Calculated properties

AgTaO3 [R-3c] by r²SCAN -> density 9.23 g/cm³, cohesive energy 6.10 eV/atom [experiment: AgTaO3 (perovskite type): density 9.244 g/cm³ (X-ray cell volume)]
NaCuHfSe3 [Cmcm] by r²SCAN+rVV10 -> density 6.52 g/cm³, energy above competing phases 13 meV/atom, cohesive energy 4.55 eV/atom
CrMnAgO5 [C2/c] by r²SCAN+rVV10 -> density 5.27 g/cm³, energy above competing phases 96 meV/atom, cohesive energy 4.70 eV/atom, states at Fermi level 0.05 per eV per atom
NdSb7Te2 [R-3m] by r²SCAN+rVV10 -> density 6.64 g/cm³, energy above competing phases 134 meV/atom, states at Fermi level 0.43 per eV per atom
C14 Mn2Sc [P63/mmc], NM calculation by r²SCAN -> density 6.29 g/cm³, cohesive energy 3.30 eV/atom, states at Fermi level 1.06 per eV per atom
CuNa4O4 [I4/m] by r²SCAN -> density 3.07 g/cm³, cohesive energy 3.37 eV/atom
ZrCu3Cs2F12 [R-3m] by r²SCAN -> density 4.26 g/cm³, energy above competing phases 1 meV/atom, cohesive energy 4.39 eV/atom
MnGeN2 [P-4m2] by PBEsol -> density 5.79 g/cm³ [experiment: MnGeN2 (MgGeN2 type, orthorhombic, Pna21): density 5.15 g/cm³ (hydrostatic displacement in CCl4)]
AlBeB2 [P3m1] by r²SCAN -> density 2.54 g/cm³, cohesive energy 4.90 eV/atom, states at Fermi level 0.171 per eV per atom
FePdF6 [P-1] by r²SCAN+U -> density 4.50 g/cm³, energy above competing phases 22 meV/atom
TiNaCl5 [P1], NM calculation by r²SCAN+U -> density 1.91 g/cm³
LiKF2 [Pna21] by r²SCAN -> density 2.49 g/cm³, cohesive energy 4.04 eV/atom